Task: estimate the AM05 result for a neutral H interstitial in TaW7 (P-4m2) (32-atom cell, W-rich) (remark: doubtful: it includes the strain energy of another functional's geometry).
Answer: formation energy -0.02 eV

Task: estimate the OFR2 result for the neutral point defect V$_\text{Nb}$ in hexagonal Nb$_{2}$IrCo$_{3}$ (#194) (36-atom cell, from the pure elements) (remark: doubtful: it includes the strain energy of another functional's geometry).
Answer: formation energy 3.02 eV

Task: estimate the HSE06 result for the neutral point defect V$_\text{Ta}$ (site 2 of 2) in monoclinic ordered Zr$_{1.5}$Ti$_{1.5}$TaSi$_{4}$ (#6) (32-atom cell, from the pure elements) (remark: doubtful: it includes the strain energy of another functional's geometry).
Answer: formation energy 2.33 eV

Task: estimate the MACE-MPA-0 (machine-learned potential) result for the neutral point defect Kr$_\text{i}$ in cubic Sr$_{6}$N$_{2}$BiSb (#225) (30-atom cell, from the pure elements).
Answer: formation energy 1.23 eV

Q: What does LDA give for the neutral point defect In$_\text{i}$ in orthorhombic ordered In$_{0.6}$Al$_{0.4}$N (#44) (30-atom cell, from the pure elements) (remark: doubtful: it includes the strain energy of another functional's geometry)?
A: The formation energy is 6.90 eV.

Task: estimate the r2SCAN+SOC result for the neutral point defect V$_\text{Se}$ (site 2 of 3) in rhombohedral LaY$_{4}$Se$_{5}$ (#166) (30-atom cell, from the pure elements) (remark: doubtful: it includes the strain energy of another functional's geometry).
Answer: formation energy 4.27 eV

Q: What does PBEsol give for the neutral point defect Ga$_\text{Mg}$ in tetragonal MgZrGa$_{6}$ (#123) (32-atom cell, from the pure elements)?
A: The formation energy is 0.61 eV.

Q: What does MS0 give for the neutral point defect Li$_\text{i}$ in rhombohedral KInO$_{2}$ (#166) (28-atom cell, from the pure elements) (remark: doubtful: it includes the strain energy of another functional's geometry)?
A: The formation energy is 1.42 eV.

Task: estimate the r2SCAN result for a neutral Zr interstitial in HfZrC2 (P-3m1) (36-atom cell, from the pure elements).
Answer: formation energy 9.21 eV

Q: What does r2SCAN give for a neutral S vacancy (site 2 of 5) in Cd6HgS5Se2 (R3m) (42-atom cell, from the pure elements)?
A: The formation energy is 3.13 eV.

Q: What does r2SCAN give for the neutral point defect v$_\text{Au}$ in tetragonal Ti$_{5}$VAu$_{2}$ (#115) (32-atom cell, from the pure elements)?
A: The formation energy is 3.99 eV.

Task: estimate the WC result for a neutral Ti vacancy in Ti3Pd4 (R-3) (28-atom cell, Pd-rich) (remark: doubtful: it includes the strain energy of another functional's geometry).
Answer: formation energy 0.63 eV

Q: What does r2SCAN give for the neutral point defect Ru$_\text{Ti}$ (site 3 of 3) in rhombohedral Ti$_{5}$Ru$_{2}$C$_{3}$ (#166) (40-atom cell, from the pure elements)?
A: The formation energy is 1.64 eV.

Task: estimate the r2SCAN+D4 result for a neutral H vacancy in Na2HOBr (P21/m) (30-atom cell, from the pure elements).
Answer: formation energy 2.86 eV

Q: What does r2SCAN give for the neutral point defect S$_\text{As}$ in monoclinic ordered La$_{3}$AsSe$_{0.5}$S$_{1.5}$ (#12) (36-atom cell, from the pure elements)?
A: The formation energy is -1.03 eV.

Task: estimate the MS0 result for the neutral point defect F$_\text{i}$ in hexagonal Cd$_{3}$S$_{2}$Se (#186) (36-atom cell, from the pure elements) (remark: doubtful: it includes the strain energy of another functional's geometry).
Answer: formation energy -1.09 eV